Computed values

SevenNet-l3i5 (machine-learned potential) predicts that W5Ag3 (Immm) (remark: doubtful: it relaxed to a cell whose proportions differ from the given one's by over 8%) has a formation energy of 0.62 eV/atom.

r2SCAN meta-GGA predicts that monoclinic O4WY (No. 15) has a formation energy of -2.92 eV/atom.

r2SCAN meta-GGA gives Ta6Fe7 (R-3m) a formation energy of -0.08 eV/atom.

r2SCAN meta-GGA predicts that trigonal Co3Cu4Ni (No. 156) has a formation energy of 0.09 eV/atom.

r2SCAN meta-GGA predicts that BeHg5Te6 (Cm) has a formation energy of -0.22 eV/atom.

DFT (PBEsol) gives rhombohedral BaGaPd2 (No. 166) a formation energy of -0.67 eV/atom.

WC predicts that monoclinic Cd3S2Te (No. 15) (remark: doubtful: it includes the strain energy of another functional's geometry) has a formation energy of -0.41 eV/atom.

DFT (PBEsol) gives kyanite (Al2O5Si) a formation energy of -3.01 eV/atom. In the lab, Al2O5Si (P-1) shows a formation enthalpy of -2594.3 kJ/mol (kyanite, 298 K).

r2SCAN+rVV10 predicts that monoclinic S11SeTa4 (No. 6) (remark: doubtful: it includes the strain energy of another functional's geometry) has a formation energy of -1.01 eV/atom.

DFT (PBEsol) gives monoclinic Ca4F5H3 (No. 6) a formation energy of -2.66 eV/atom.

MACE-MPA-0 (machine-learned potential) predicts that Co4CuAgSn8 (C2/m) has a formation energy of -0.04 eV/atom.

BEEF-vdW predicts that trigonal Co5Pd3 (No. 156) (remark: doubtful: it includes the strain energy of another functional's geometry) has a formation energy of 0.10 eV/atom.

TM predicts that a sheet of Sn2Mo2S5Se3 (Cm) (1 layer) (remark: doubtful: it includes the strain energy of another functional's geometry) has a formation energy of -0.45 eV/atom.

r2SCAN+D3(BJ) predicts that rhombohedral Hf3Te8Ti (No. 166) has a formation energy of -0.93 eV/atom.

r2SCAN meta-GGA predicts that rhombohedral Bi2GeSe4 (No. 166) (remark: doubtful: it includes the strain energy of another functional's geometry) has a formation energy of -0.34 eV/atom.

r2SCAN meta-GGA predicts that ZrUS2Se2 (Pmn21) has a formation energy of -1.63 eV/atom.

PET-OMat-S (machine-learned potential) predicts that Pt3Cu4 (R3m) has a formation energy of -0.09 eV/atom.

r2SCAN meta-GGA predicts that hexagonal AlLa3MnS7 (No. 173) (remark: not the ground state) has a formation energy of -2.09 eV/atom.

HSE06 hybrid DFT gives trigonal PtSbSe (No. 156) (remark: doubtful: it includes the strain energy of another functional's geometry) a formation energy of -0.42 eV/atom.

DFT (PBEsol) predicts that trigonal AlAu6La2 (No. 164) has a formation energy of -0.67 eV/atom.

SOGGA predicts that tetragonal AlIr2TiY (No. 119) has a formation energy of -0.79 eV/atom.

MACE-MPA-0+D3(BJ) (machine-learned potential) gives tetragonal zirconium germanate (No. 141) a formation energy of -2.73 eV/atom.

r2SCAN+D3(BJ) predicts that tetragonal AgBaCuSb2 (No. 129) has a formation energy of -0.58 eV/atom.

DFT-LDA gives hexagonal CrIr3 (No. 194) (remark: doubtful: it includes the strain energy of another functional's geometry) a formation energy of -0.20 eV/atom.

DFT-LDA gives rhombohedral BiGe2ScTe5 (No. 160) a formation energy of -0.41 eV/atom.

PET-MAD-S 1.6 (machine-learned potential) predicts that rhombohedral AsCdGaS (No. 160) has a formation energy of -0.62 eV/atom.

HSE06 hybrid DFT gives tetragonal AgBi2CuIn12 (No. 139) a formation energy of 0.06 eV/atom.

r2SCAN meta-GGA predicts that InGaP2 (Cm) has a formation energy of -0.43 eV/atom.

OFR2 predicts that orthorhombic Al6CuPt (No. 47) (remark: doubtful: it includes the strain energy of another functional's geometry) has a formation energy of -0.29 eV/atom.

DFT-LDA gives Cu4TiGeSe6 (Cm) (remark: doubtful: it includes the strain energy of another functional's geometry) a formation energy of -0.36 eV/atom.

HSE06 hybrid DFT predicts that Au2GeBi2 (P-1) (remark: doubtful: it includes the strain energy of another functional's geometry) has a formation energy of 0.08 eV/atom.

HSE06 hybrid DFT gives monoclinic BiCa2Mg2P2SbSr2 (No. 8) a formation energy of -1.07 eV/atom.